First-principles data

At the r2SCAN meta-GGA level, an O atom (bonded to 3 In; 3.79 Å from the defect) at interstitial H (charge -1; as H on metal; nearest metals Ga at 1.7 Å, In at 1.9 Å, In at 2.9 Å, In at 3.2 Å and Ga at 3.6 Å) in amorphous In-Ga-O with In:Ga = 2:1 (remark: such values missed their lab check; a learned potential made the glass; usually not the lowest form at this charge) shows a ¹⁷O C_Q of 5.75 MHz and a quadrupolar asymmetry of 0.05.